When Rh$_{6}$ScC$_{2}$Se$_{2}$ (Pm, No. 6) is calculated with BLYP, the V/N is 16.0 Å3/atom.

We ran DFT (PBE) on tin lead silicide (Sn$_{2}$PbSi$_{5}$) (Pm, No. 6) (+3.6% biaxial strain in the (001) plane) and found that its V/N is 27.8 Å3/atom.

When ordered Cs$_{0.5}$Rb$_{0.5}$PbCl$_{3}$ (P4/mmm, No. 123) is calculated with DFT (PBEsol), the V/N is 35.3 Å3/atom.

We ran GFN1-xTB (tight binding) on CSi$_{3}$ (P3m1, No. 156) and found that its V/N is 16.3 Å3/atom.

When CuPt-ordered GaSb$_{0.5}$As$_{0.5}$ (R3m, No. 160) is calculated with PET-OMAD-S (machine-learned potential), the V/N is 25.6 Å3/atom.

When ordered GaP$_{0.5}$As$_{0.5}$ (Pm, No. 6) (Pm order with 44% unlike pairs) is calculated with DFT (PBE), the V/N is 22.6 Å3/atom.

We ran DFT (PBE) on CoPd intermetallic (P4/mmm, No. 123) (spins ferromagnetic) and found that its V/N is 13.3 Å3/atom.

When ordered In$_{0.25}$Ga$_{0.25}$Al$_{0.5}$N (P$\bar{6}$m2, No. 187) (at 4 GPa) is calculated with r2SCAN meta-GGA, the V/N is 11.3 Å3/atom.

When Fe2AlO4 spinel (Fd-3m) is calculated with PET-OMat-S (machine-learned potential), the V/N is 10.4 Å3/atom.

When ordered Al$_{0.5}$Sc$_{0.25}$In$_{0.25}$N (I$\bar{4}$m2, No. 119) is calculated with PET-MAD-S 1.6+D3(BJ) (machine-learned potential), the V/N is 10.1 Å3/atom.

When GaBNP (P$\bar{6}$m2, No. 187) (+2.4% biaxial strain in the (0001) plane) is calculated with PBE+D4, the V/N is 15.2 Å3/atom.

When RbNaHI (P4mm) (-1% uniaxial strain along [001]) is calculated with SevenNet-0 (machine-learned potential), the V/N is 35.1 Å3/atom.